First-principles data

| formula | space group | theory | theoretical E_g^SOC [eV] |
|---|---|---|---|
| BaIr | P6_3/mmc | r2SCAN | 0.00 |
| BaSrAuGeSi2 | Fmmm | r2SCAN | 0.00 |
| TiW | Pmmn | r2SCAN | 0.00 |
| Ta2Mo4Ga3C3 | C2/c | r2SCAN | 0.00 |
| Ag3Au2Ga | Pmm2 | r2SCAN | 0.00 |
| MnCoIrGe | F-43m | r2SCAN | 0.00 |
| Cs3Au2Br7 | I4/mmm | HSE06 | 0.00 |
| Ba4Ir | Fdd2 | r2SCAN | 0.00 |